Computed values

At the r²SCAN level, the (20-23) CaSe surface (No. 194) shows a specific surface energy of 0.7 J m-2.
According to r2SCAN+U, Mg3Cr2Si3O12 garnet has a rigidity modulus of 69 GPa and a Young modulus of 181 GPa.
According to r²SCAN, the (101) surface of AlTiNbO6 (P42nm) has a specific surface energy of 1.2 J m-2.
At the r2SCAN+U level, NaPb2Mg2V3O12 (No. 142) (temperature: 300) shows a four-phonon scattering fraction for heat-carrying modes at 300 K from the Boltzmann transport equation with r2SCAN+U of 18.2 % and a mean free path at which the normalized cumulative κ_ph reaches 0.5 at 300 K in r²SCAN+U BTE calculations of 2.6 nm.
At the r2SCAN+rVV10 level, CaLaY2Te4 (No. 123) shows a width of the photon-energy range with indefinite permittivity of 0.00 eV, a chroma √(a*² + b*²) of 26, a L* colour parameter of 39, an a* of 21, a yellowness (b*) of -15 and a minimum ħω_p over polarizations of 4.71 eV.
According to r2SCAN+U, Ba2V3O9 (P21) has a D_calc of 4.54 g/cm3 and an energy relative to the most stable decomposition products of -1 meV per atom.
According to r²SCAN, TiTa5W5B2 (No. 38) has a magnetization M of 0.0 μB per atom.
At the Boltzmann equation in r2SCAN, with Be's mass set to 27 level, Be2GeSiN4 (No. 121) (temperature: 300, mass of: Be, mass: 27.0) shows a Tr(κ_ph)/3 at T = 300 K from the phonon Boltzmann equation at the r2SCAN level, with one atomic species assigned a different mass of 73.56 W/m-K, a phonon thermal conductivity κ_ph in the highest-κ direction at 300 K, from the Boltzmann equation with r2SCAN and a modified mass for one element of 77.10 W/m-K, a r2SCAN BTE phonon thermal conductivity κ_ph in the direction of poorest heat conduction at 300 K, with one element assigned a different mass of 66.47 W/m-K, a r2SCAN-BTE phonon thermal conductivity anisotropy factor (highest/lowest direction) at 300 K after changing the atomic mass of one element of 1.16, an isotopically pure average lattice thermal conductivity at 300 K (r2SCAN, BTE, one element's mass changed) of 78.95 W/m-K and a r²SCAN BTE mode-averaged phonon linewidth normalized by frequency at 300 K with mass substitution on one element of 0.39 %.